Simulation summary

| formula | case | theory | remark | infrared band strength per cell for out-of-plane polarisation [km/mol] |
|---|---|---|---|---|
| α-cristobalite SiO2(101) with 4.9 single silanols per nm² | band of the bend of OH bonded to Si (mixed with the Si-O stretch of OH bonded to Si; motion of the slab's own bonds; the 3rd highest in wavenumber of 3 such; 2 modes per cell) at the reacting site before the step Hf-O-H* + HfCl4 → Hf-O-HfCl3* + HCl (earlier: HfCl4 binds at O-H and loses Cl as HCl, then H2O replaces the grafted group's Cl with OH, releasing HCl (three times)), 1.6 nm² cell | rev-vdW-DF2 | not checked against measurements | 0.4 |